DFT results

crystal, space group, case, method, remark, electron affinity [eV], experiment
Ga2Al2P3As (11-20), #160, thickness t = 3.9 Å, DFT-LDA, -, 3.9, -
hexagonal cadmium(II) telluride (10-10), -, thickness t = 12.1 Å, GGA-PBE, -, 4.1, CdTe (F-43m): electron affinity 4.28 eV (p-type)
MoPtS3Se, #6, "sheet, layer number N = 1", rVV10, doubtful, 5.5, -
Al2GaP2As (11-20), #156, thickness t = 7.9 Å, GGA-PBEsol, -, 4.3, -
wurtzite indium(III) nitride (10-10), #186, thickness t = 15.5 Å, r2SCAN meta-GGA, -, 4.9, InN (P63mc): electron affinity 5.8 eV (approximate)
ordered Ga0.5Al0.5N (11-20), #156, thickness t = 9.4 Å, SCAN, -, 3.3, -
GaAs, -, "(10-10) film, about 10 Å thick, with N for the outermost As", DFT-LDA, -, 4.9, -
Ge2Sb2Te5 (GST-225), #8, "(010) slab, thickness t = 6.0 Å", HSE06 hybrid DFT, -, 3.8, -
beta-gallium(II) selenide, #194, "sheet, thickness of 2 layers", rev-vdW-DF2, -, 4.3, GaSe (phase not stated): electron affinity 3.35 eV
ordered Sn0.5Si0.5O2 (110), #141, thickness t = 4.6 Å, PBE+D3(BJ), -, 6.1, -
brannerite-type cadmium metavanadate (010), -, thickness t = 3.5 Å, GGA-PBEsol, -, 5.2, -
In4P2AsSb (010), #8, thickness t = 10.7 Å, GGA-PBE, -, 3.9, -
Mg2SSe, R-3m, "(11-20) surface, 5.6 Å film", RPBE, -, 4.1, -
N-melilite La2Si3N4O3 (100), -, thickness t = 7.8 Å, GGA-PBE, -, 1.9, -
BaSnS2, -, "(010) film, ≈12 Å thick, Ba → Sr substitution at the outermost Ba sites", GGA-PBEsol, -, 2.4, -
SnGe2Te3 (010), #8, thickness t = 8.6 Å, HSE06@PBE, -, 3.9, -